Simulation summary

We ran transition-state theory on rev-vdW-DF2//r2SCAN+rVV10 (no better than guessing on published processes) on the initial uptake of tricarbonyl(1,3-cyclohexadiene)ruthenium after the inhibitor bis(dimethylamino)dimethylsilane (100 Pa; a full layer wherever it stays) on pristine Cu(111) against a methylated amorphous SiO$_{2}$ model of SiOCH bearing 2.8 Si-CH$_{3}$ and 1.4 OH groups per nm² (precursor at 10 Pa) (remark: this method missed its lab check on sticking probabilities; first steps on ideal surfaces, not a film's selectivity; one patch of a glass that a learned potential made; the limits are for a further step that takes 1 s or no time; the slab may have a lower form; this approach missed its lab check on selectivity; uptake on SiOCH may be too high) and found that its lower limit of log10 of the uptake rate on Cu(111) over that on SiOCH (150 °C) is 18.8, its lower limit of log10 of the uptake rate on Cu(111) over that on SiOCH (250 °C) is 13.1, its lower limit of log10 of the uptake rate on Cu(111) over that on SiOCH (350 °C) is 9.2, its upper limit of log10 of the uptake rate on Cu(111) over that on SiOCH (150 °C) is 22.0, its upper limit of log10 of the uptake rate on Cu(111) over that on SiOCH (250 °C) is 18.7 and its upper limit of log10 of the uptake rate on Cu(111) over that on SiOCH (350 °C) is 16.3.